When an In atom (bonded to 5 O; 3.69 Å from the defect) at interstitial H (charge -1; as H on metal; nearest metals Ga at 1.6 Å, Ga at 1.8 Å, Ga at 2.6 Å, Zn at 2.7 Å and Zn at 3.4 Å) in low-density a-InGaZnO4 (ρ = 5.24 g/cm³) is calculated with DFT-r2SCAN (remark: such values missed their lab check, which had only other elements; a learned potential made the glass; usually not the lowest form at this charge), the ¹¹⁵In quadrupole coupling C_Q (eQV_zz/h) is -253 MHz and the η (EFG) is 0.69.